r2SCAN predicts that a Bi substitutional on As (next to 1 Al and 3 Ga) in Ga<sub>2</sub>AlAs<sub>3</sub> (Cm) (under -1% of biaxial strain in the (001) plane, 1 in 15) (remark: doubtful: it includes the strain energy of another functional's geometry) has a substitution energy E<sub>sub</sub> of 1.54 eV.
PBEsol predicts that Zr substituting for Ti in Hf3TiN4 (Pm-3m) (1 in 4) has a substitution energy E<sub>sub</sub> of -0.18 eV.
SevenNet-0+D3(BJ) (machine-learned potential) gives H substituting for O (site 1 of 2) in Mg2ZnO3 (Immm) (1 in 15) a substitution energy E<sub>sub</sub> of 5.10 eV.
PET-OMat-S (machine-learned potential) gives a P substitutional on Se in Mo<sub>2</sub>SeTe<sub>3</sub> (P3m1) (1 in 4) (remark: doubtful: it includes the strain energy of another functional's geometry) a substitution energy E<sub>sub</sub> of 0.98 eV.